Calculated properties

Task: estimate the r2SCAN+U result for Ni₃Co₂Sb(PO₄)₆ (space group P1).
Answer: magnetisation μ0M 0.027 T and electron spin polarisation at εF -95 %